HSE run on Ta2V0.25Co0.75O6 in P42/mnm, configurationally random alloy finished: calculated electronic band gap = 1.6 eV